Ba2Pd4SbS7 (space group P1) (middle pair) was studied in r2SCAN meta-GGA, where its shortest distance between the two Sb atoms equals 2.906 Å.

Ni5SbGe2S8 (space group P1) (dopants on nearby sites) was studied in r2SCAN meta-GGA, where its shortest distance between the two Sb atoms equals 4.421 Å.

K3Na3Pt3SbTe5 (space group P1) (distant pair) was studied in HSE06 hybrid DFT, where its shortest distance between the two Sb atoms equals 4.905 Å.

Ca3Ti5SbO12 (space group P1) (far pair) was studied in r2SCAN meta-GGA, where its shortest distance between the two Sb atoms equals 5.032 Å.

Within r2SCAN meta-GGA, Cd3Hg2ZnSbSe5 (space group P1) (dopants on nearby sites) is found to have a shortest distance between the two Sb atoms of 2.892 Å.